Calculated properties

CdP2Si (I-42d) by DD-RSH-CAM with spin-orbit coupling => computed band gap 2.0 eV; vs experimental value: band gap = 2.2 eV
BaLiTe2 (P4/nmm) by r2SCAN+rVV10 => computed band gap 0.0 eV
AsBe2N3 (Imm2) by HSE => computed band gap 4.0 eV
2H-MoS2 by DD-r2SCANH with spin-orbit coupling => computed band gap 1.4 eV
GeSi (P-3m1) by HSE => computed band gap 0.8 eV; vs experimental value: Si0.5Ge0.5 (alloy, amorphous): optical gap = 1.43 eV (film, hydrogenated a-Si,Ge:H, about 50 at.% Ge, magnetron sputtered, Tauc plot)
BaNbO6Ta (P63) by r2SCANh => computed band gap 5.2 eV
KTaO3 (Fd-3m) by DD-r2SCANH with spin-orbit coupling => computed band gap 5.9 eV; vs experimental value: band gap = 4.6 eV (powder)
BaInP2N5 (P212121) by r2SCAN+rVV10 => computed band gap 2.8 eV
MgMoN4W (R3m) by HSE => computed band gap 1.6 eV
Cu2MgO4 (Pca21) by r²SCAN => computed band gap 0.6 eV
Ga4Ge17K6Si12Zn (F-43m) by HSE => computed band gap 0.9 eV
KZrS2 (R-3m) by r²SCAN => computed band gap 0.0 eV
As6H4Si2Zn3 (Fdd2) by r2SCANh => computed band gap 2.3 eV
B2F2O7P2 (R-3) by r²SCAN => computed band gap 8.0 eV
SSeTh (F-43m) by HSE06+D3 => computed band gap 3.0 eV
I2Pt (Pmna) by HSE => computed band gap 0.5 eV